Calculated properties

ScTiMn4 (F-43m) | SevenNet-0 (machine-learned potential) | longitudinal wave speed cL in a polycrystal: 5.980 km/s | vt (polycrystal): 2.369 km/s | ΘD (elastic): 336.7 K